First-principles data

According to r2SCAN shifted to the HSE06 gap, orthorhombic Ca3C3Br2 in Cmcm has a n (E ∥ a, λ = 589 nm) of 2.13, a nb(589 nm) of 2.14 and a c-axis refractive index at 589 nm of 3.31.
At the r2SCAN+U shifted to the HSE06 gap level, monoclinic Fe2P2O7·2H2O in P2_1/c shows a principal refractive index at 589 nm (49° from a) of 1.66, a nb(589 nm) of 1.67 and a RI at 589 nm (11° from the c axis) of 1.67.